{"formula": "AgAlPbSe4", "sg": "I-4", "xc": "PET-OMAD-S (machine-learned potential)", "bulk modulus K [GPa]": 27}
{"formula": "Ga₂B₃N₅", "sg": "Cm", "case": "under biaxial strain of +0.75% in the (010) plane", "xc": "DFT-PBEsol", "E_strain [meV/atom]": 1.799, "mean biaxial stress (tension positive) [GPa]": 5.160}
{"formula": "manganese cadmium sulfide MnCdS₂", "sg": "P4̄m2", "case": "using the MnCoS₂ cell parameters", "xc": "r2SCAN+rVV10", "average nearest-neighbor distance [angstrom]": 2.419, "⟨d⟩ from the Cd site to its 4 NNs [angstrom]": 2.419}
{"formula": "Hg3ZnS2Te2", "sg": "P3m1", "xc": "AK13", "calculated E_g [eV]": 0.0}
{"formula": "MgMnO2", "sg": "P21/m", "case": "+0.75% shear strain between [100] and [010]", "xc": "DFT-PBEsol", "total magnetic moment per atom [μB/atom]": 0.0}
{"formula": "HoSH", "sg": "P6̄m2", "xc": "DFT (LDA)", "total magnetic moment per atom [μB/atom]": 1.3}
{"formula": "titanium palladium nickel silicide Ti₂PdNiSi₄", "sg": "Pm", "case": "-3.6% axial strain in the [010] direction", "xc": "BEEF-vdW", "average volume per atom [A^3/atom]": 14}
{"formula": "Hf₂ZrSiO₈", "sg": "P4̄2m", "xc": "LAK", "remark": "doubtful", "hole effective mass (harmonic mean over directions) [m0]": 3.315}